{"formula": "Sn4S2SeTe", "case": "sheet", "xc": "DFT (PBE)", "remark": "doubtful", "electron effective mass m* [m₀]": 0.19}
{"formula": "Pb₂OF₅", "sg": "#12", "case": "cell parameters taken from Sn₂OF₅", "xc": "DFT (LDA)", "electron effective mass m* [m₀]": 0.66}
{"formula": "V₂MoO₈", "case": "two-dimensional crystal, uniaxial ε = -0.5% along the shortest lattice translation", "xc": "DFT (r2SCAN)", "electron effective mass m* [m₀]": 1.01}
{"formula": "zirconium silicate", "sg": "#119", "xc": "DFT (PBEsol)", "remark": "doubtful", "electron effective mass m* [m₀]": 1.14}
{"formula": "Mg₄Ta₂S₉", "sg": "#165", "xc": "DFT (r2SCAN)", "electron effective mass m* [m₀]": 0.55}
{"formula": "Zr2Se3Te", "case": "sheet", "xc": "DFT (PBEsol)", "remark": "doubtful: the gap is so narrow that the bands may be inverted", "electron effective mass m* [m₀]": 0.67}
{"formula": "Pb₂Hg₂S₃Se", "sg": "#156", "case": "P = 1.5 GPa", "xc": "DFT (PBE)", "electron effective mass m* [m₀]": 0.14}
{"formula": "Pb₂BiTaO₆", "sg": "#38", "case": "shear strain of +3.38% between the [001] and [100] directions", "xc": "DFT (r2SCAN)", "electron effective mass m* [m₀]": 0.59}